Calculated properties

At the r2SCAN+rVV10 level, (Mg, Ta)-codoped AlN in the rocksalt structure (33.3% and 16.7% of cation sites, respectively) (stress-free, one quasi-random Al24Mg16Ta8N48 cell) shows a CN_eff(Al) of 5.6, a mean Al bond length of 2.053 Å, a CN_eff(Ta) of 5.6, a mean Ta bond length of 2.069 Å, a CN_eff(Mg) of 5.8 and a mean Mg bond length of 2.156 Å.

According to r2SCAN+rVV10, layered hexagonal (held flat) AlN with Mg on 16.7% of the cation sites and Si on 16.7% of the cation sites (stress-free, one quasi-random Al32Mg8Si8N48 cell) has a CN_eff(Al) of 4.6, a mean Al bond length of 1.943 Å, a CN_eff(Mg) of 4.8, a mean Mg bond length of 2.058 Å, a CN_eff(Si) of 4.3 and a mean Si bond length of 1.826 Å.

At the r2SCAN+rVV10 level, Hf0.5Zr0.5O2 with the monoclinic P21/c structure, Al acceptors on 6.25% of the cation sublattice, O-site vacancies (1.56%) providing charge compensation (clamped to the polar phase's (001) plane at +2% biaxial strain, in its own lowest orientation, one quasi-random Hf15Zr15Al2O63 cell) shows a CN_eff(Al) of 5.1, a mean Al bond length of 1.917 Å, a CN_eff(Hf) of 6.5, a mean Hf bond length of 2.121 Å, a CN_eff(Zr) of 6.5 and a mean Zr bond length of 2.128 Å.

According to r2SCAN+rVV10, wurtzite Al0.67Sc0.33N with Mg on 2.08% of the cation sites and O on 2.08% of the anion sites (stress-free, one quasi-random Al31Sc16MgN47O cell) has a CN_eff(Al) of 4.0, a mean Al bond length of 1.906 Å, a CN_eff(Sc) of 4.0, a mean Sc bond length of 2.072 Å, a CN_eff(Mg) of 4.0 and a mean Mg bond length of 2.044 Å.

According to r2SCAN+rVV10, layered hexagonal (held flat) AlN with Zn on 12.5% of the cation sites and compensating vacancies on 4.17% of the N sites (stress-free, one quasi-random Al42Zn6N46 cell) has a CN_eff(Al) of 4.5, a mean Al bond length of 1.940 Å, a CN_eff(Zn) of 3.9, a mean Zn bond length of 2.025 Å, a CN_eff(N) of 4.6 and a mean N bond length of 1.947 Å.

According to r2SCAN+rVV10, cation-anion co-doped bulk Al0.67Sc0.33N in the graphite-like hexagonal phase (sheets held planar, Mg replacing 8.33% of cations and O replacing 8.33% of anions) (stress-free, one quasi-random Al28Sc16Mg4N44O4 cell) has a CN_eff(Al) of 4.5, a mean Al bond length of 1.973 Å, a CN_eff(Sc) of 4.8, a mean Sc bond length of 2.102 Å, a CN_eff(Mg) of 4.8 and a mean Mg bond length of 2.097 Å.

According to r2SCAN+rVV10, layered hexagonal (held flat) AlN with Zn on 6.25% of the cation sites and Mo on 2.08% of the cation sites (stress-free, one quasi-random Al44Zn3MoN48 cell) has a CN_eff(Al) of 4.6, a mean Al bond length of 1.943 Å, a CN_eff(Zn) of 4.6, a mean Zn bond length of 2.053 Å, a CN_eff(Mo) of 4.5 and a mean Mo bond length of 1.925 Å.

According to r2SCAN+rVV10, Nd-doped layered hexagonal AlN (8.33% of cation sites, layers held flat) (stress-free, one quasi-random Al44Nd4N48 cell) has a CN_eff(Al) of 4.3, a mean Al bond length of 1.949 Å, a CN_eff(Nd) of 4.9, a mean Nd bond length of 2.284 Å, a CN_eff(N) of 4.1 and a mean N bond length of 1.954 Å.